Computed values

## Ca₂PdAu (Fm-3m), under biaxial strain of -0.5% in the (110) plane
PET-OMat-S (machine-learned potential) results
lowest zone-centre optic mode frequency (negative when imaginary): 47.82 cm⁻¹